At the r²SCAN+D4 level, selenium on the phosphorus site (site 3 of 7) in In4GaAl2P7 (Imm2, no. 44) (1 in 14) shows a substitutional energy of 0.63 eV. According to HISS, the (11-20) surface of CaZnPH (P63mc) (6.0 Å film) has a calculated direct gap Eg,dir of 2.418 eV. At the DFT-PBEsol level, Ti2Co3Ge (P63/mmc, no. 194) shows an average volume per atom of 12.3 Å³ per atom. According to r²SCAN+SOC, aluminum on the germanium site in filled skutterudite SrPt4Ge12 (1 in 24) (remark: doubtful: it includes the strain energy of another functional's geometry) has a substitutional energy of 0.00 eV. At the DFT-PBEsol level, the (0001) face of Mg4NiCu2 (R-3m, no. 166) (7.0 Å film) shows an electronic DOS in a window of about ±0.2 eV centered on the Fermi energy of 0.600 states/eV per atom. According to DFT (r2SCAN), the (101) face of ScNi2Cu4 (I4/mmm, no. 139) (7.4 Å film) has an average nearest-neighbor distance of 2.397 Å, a z_max − z_min of the slab's atomic positions of 5.974 Å and a minimum atomic pair distance r_min of 2.318 Å. At the DFT (r2SCAN) level, VMo2CrN4 (P3m1, no. 156) shows an electronic DOS in a window of about ±0.4 eV centered on the Fermi energy of 0.403 states/eV per atom. According to DFT (r2SCAN), BaCd (Pm-3m, no. 221) has a calculated electronic band gap of 0.00 eV. At the SCAN level, a neutral Pt vacancy in Ru3Pt2 (I4/mmm) (25-atom cell, Pt-rich) (remark: doubtful: it includes the strain energy of another functional's geometry) shows an E_f of 2.56 eV. At the optB88-vdW level, Ba3Ca (P4/mmm) (remark: doubtful: it includes the strain energy of another functional's geometry) shows an enthalpy of formation of 0.04 eV per atom. According to DSH, vanadium on the germanium site in scheelite ZrGeO4 (1 in 8) has a calculated HOMO-LUMO energy gap ΔEHL of 5.146 eV, a net μ_spin per cell of 1 μB and a highest spin moment of any atom of 0.845 μB. At the r²SCAN+SOC level, the (100) face of TaRuRhGa (I-4m2, no. 119) (10.3 Å film) shows an electronic DOS in a window of about ±0.2 eV centered on the Fermi energy of 0.625 states/eV per atom.